1. monoclinic CuAcLaS₄ in P2₁/m, #11: r²SCAN La 5d contribution to N(EF) in states per eV per La atom 0.011, La 4f contribution to N(EF) in states per eV per La atom 0.013, Cu 3d contribution to N(EF) in states per eV per Cu atom 0.11, Ac 6d contribution to N(EF) in states per eV per Ac atom 0.011, Ac 5f contribution to N(EF) in states per eV per Ac atom 0.011, S 3p contribution to N(EF) in states per eV per S atom 0.11
2. orthorhombic Pd₂NbTi in Pmmm, #47: r²SCAN Ti 3d contribution to N(EF) in states per eV per Ti atom 0.97, Nb 4d contribution to N(EF) in states per eV per Nb atom 0.97, Pd 4d contribution to N(EF) in states per eV per Pd atom 0.30